Computed values

Cd5HgS3Se3 (P3m1) / SevenNet-l3i5 (machine-learned potential) / bulk modulus 49 GPa
NiPt4Fe5 (#47) / PBEsol / bulk modulus 229 GPa
RbInP (C2/m) / PBEsol / bulk modulus 29 GPa
CrPO4 (Cmcm), at 15 GPa / MACE-MPA-0 (machine-learned potential) / bulk modulus 195 GPa
Li2PbGeS3Se (Cc) / PET-OMat-S (machine-learned potential) / bulk modulus 23 GPa
HfIrSi (Pnma) / r2SCAN / bulk modulus 227 GPa
Al5CoGd (#123) / PBEsol / bulk modulus 98 GPa
Cd2Li2RbCsTe4 (#21) / MACE-MPA-0 (machine-learned potential) / bulk modulus 16 GPa
Ga2AgCuMn4 (#6) / PET-OMat-S (machine-learned potential) / bulk modulus 139 GPa
SbGaO3 (#221) / PBEsol / bulk modulus 191 GPa
Al5Ru2Ta (#139) / PBEsol / bulk modulus 148 GPa
AlGa2YN4 (#82) / PBEsol / bulk modulus 164 GPa
Al5Ir (#123) / PBEsol / bulk modulus 112 GPa
TiLiCs2Cl6 (#164) / SevenNet-0 (machine-learned potential) / bulk modulus 12 GPa
Ru8Cu (I4/mmm) / PET-OMat-S (machine-learned potential) / bulk modulus 264 GPa
Zn4SSe3 (#156) / PET-OMat-S (machine-learned potential) / bulk modulus 58 GPa
Ga3Zn3Ag2 (#155) / PBEsol / bulk modulus 93 GPa
Cs2H2Te (#15) / PET-OMat-S (machine-learned potential) / bulk modulus 12 GPa
In2AuSc3 (#123) / r2SCAN / bulk modulus 83 GPa
MgY2Pd3 (P4/mmm) / HSE06 / bulk modulus 90 GPa
MgHgSeTe (#31) / r2SCAN / bulk modulus 43 GPa
Fe3Al3Si (R-3m) / PET-OMat-S (machine-learned potential) / bulk modulus 169 GPa
Li7Au3 (#12), using the Au3Ag7 cell parameters / r2SCAN / bulk modulus 20 GPa
PtCo5NbTi (#25) / PBEsol / bulk modulus 257 GPa